1. ZrMg2Ga in I4/mmm: HSE06 hybrid DFT single-crystal elastic constant C44 27.34 GPa
2. C12H24MnN6O2S4 in P2_1/c: rVV10 maximum local spin moment 4.229 μ_B